Compound & Space group & Case & Method & Magnetic moment [μB per atom] \\
\hline
1T-vanadium(IV) telluride & #164 & nanosheet, number of layers: 1 & PBE+D3(BJ) & 0.25 \\
Nb2ZrTiO8 & I4/mmm & - & DFT (r2SCAN) & 0.07 \\
Ag1 Co1 Cu2 & #187 & (11$\bar{2}$0)-oriented surface, 6.5 Å thick & DFT (r2SCAN) & 0.47 \\
Al1 Bi1 V1 & #151 & - & vdW-DF-cx & 0.21 \\
Co2 Ni1 Pd1 & #47 & - & DFT-PBE & 1.15 \\
O3-type sodium thiochromite & - & (11$\bar{2}$0)-oriented surface, 7.1 Å thick & LAK & 0.75 \\
Al & - & (311) film, about 11 Å thick, with Ti for the outermost Al & DFT-PBEsol & 0.21 \\
modderite (cobalt monoarsenide) & - & (001)-oriented surface, 11.7 Å thick & DFT-PBE & 0.00 \\
Co3 Ir1 Ni2 & #164 & (10$\bar{1}$0)-oriented surface, 6.6 Å thick & DFT-PBEsol & 1.11 \\
Hf1 S4 V1 & #10 & - & DFT-PBE & 0.17 \\
B1 Co1 Ni1 & #46 & - & DFT-PBE & 0.19 \\
Fe (elemental iron) & - & (111)-oriented film, roughly 8 Å in thickness, outermost Fe sites occupied by Ag & DFT-PBE & 2.03 \\
Ir2 Ni1 & #164 & (0001)-oriented surface, 6.4 Å thick & DFT-PBE & 0.53 \\
Br1 Cl5 Ni3 & #8 & nanosheet, 2 ML & rev-vdW-DF2 & 0.67 \\
Cu1 Fe2 Ni1 & #123 & (110)-oriented surface, 3.6 Å thick & DFT-PBE & 1.66 \\
Co1 Ni2 & - & (0001)-oriented film, film thickness ~12 Å, {111}-oriented with respect to the parent cubic axes & DFT (r2SCAN) & 1.11 \\